Calculated properties

Calculations on a Ga atom (bonded to 4 O; to 5 O without the defect; 2.53 Å from the defect) at an O vacancy (charge +2; the missing O was bonded to 1 In, 2 Ga and 1 Zn; nearest metals In at 2.2 Å, Zn at 2.4 Å, Ga at 2.5 Å, Ga at 2.8 Å and In at 3.1 Å) in InGaZnO4 quenched into the amorphous state at 3 K ps⁻¹ with HSE06 on r2SCAN geometries (remark: such values missed their lab check; a learned potential made the glass) yield a ⁷¹Ga C_Q of 18.7 MHz.